Calculated properties

DFT-PBE predicts that trigonal SnO$_{2}$ (tin dioxide) (P3$_{1}$21) has a calculated density of 4.550 g/cm^3, an avg. NN distance r$_{NN}$ of 1.971 Å, an a-axis lattice constant of 5.464 Å, a c of 6.382 Å and a smallest separation between any tin atom and another atom of 1.971 Å. Measurements on SnO2 (P42/mnm) find a density of 6.99 g/cm³.
HSE06@PBE predicts that CsRbSn2Cl6 (P4/mmm) has a calculated smallest direct gap of 1.038 eV.
DFT-PBEsol gives Na2ZrWS4 (P-6m2) a calculated electronic band gap of 0.00 eV.
DFT-r2SCAN gives tetragonal KSnO$_{3}$ (P4mm) (+3.6% shear deformation between [100] and [001]) a density of states within about 0.2 eV of the Fermi energy of 0.991 states/eV per atom, a strain energy of 1.696 meV per atom and a σ$_{shear}$ of 0.913 GPa.
SCAN predicts that orthorhombic In$_{3}$AlNSb$_{3}$ (Pmm2) (+0.5% (001) biaxial strain) has a density of states within about 0.2 eV of the Fermi energy of 0.162 states/eV per atom.
HSE06@PBE gives orthorhombic SnSi$_{3}$O$_{8}$ (Immm) a calculated electronic band gap of 5.58 eV.
DFT-PBEsol predicts that orthorhombic In$_{2}$AlP$_{3}$ (Imm2) (remark: doubtful) has a ⟨ε$_{∞}$⟩ of 10.05 and a mean long-wavelength refractive index of 3.170.
DFT-PBE predicts that orthorhombic Ba$_{2}$SrTi$_{3}$O$_{9}$ (Cmmm) (remark: doubtful) has a hole conductivity effective mass (directional harmonic mean) of 1.136 m_e.